| Formula | System | Theory | Remark | E_des(etch product) [eV] |
|---|---|---|---|---|
| (111) facet of BaF2 | reaction BaI2* → Ba vacancy + BaI2(g) at a top Ba atom (originally bonded to 7 F), surface area of 1.48 nm² per cell | HSE06-D3(BJ)//r²SCAN+rVV10 | not checked against measurements; a state may be metastable | 6.07 |